According to r2SCAN ΔSCF on r2SCAN+rVV10 geometries, a Cl atom (in Cl3HMoO; bonded to Mo, and to Hf of the surface; one of 2 alike) of the adsorbed product of the step O-MoCl4* + H2O → O-MoCl3(OH)* + HCl (earlier: MoCl5 binds at O-H and loses Cl as HCl) on hydroxylated m-HfO₂(-111) with terminal and bridging OH coverages of 2.3 and 2.3 nm⁻² (coverage 0.76 per nm²) (remark: not checked against measurements; the product may have lower forms) has a core-level Cl 2p3/2 binding-energy shift (relative to Cl bonded to H in gaseous HCl) of -3.34 eV, an initial-state part of the Cl 2p3/2 shift (relative to Cl bonded to H in gaseous HCl) of -0.47 eV and a final-state (screening) part of the Cl 2p3/2 shift (relative to Cl bonded to H in gaseous HCl) of -2.87 eV.